Calculated properties

crystal  case  functional  remark  segregation energy from substitutional solution in bulk rhodium (negative when the solute is bound) [eV]
Co at the Σ7 (321)[-111] symmetric tilt grain boundary in fcc Rh  substituting for Rh 3.4 Å from the boundary plane, one solute atom per 0.81 nm²  r2SCAN  this method missed its lab check  -0.04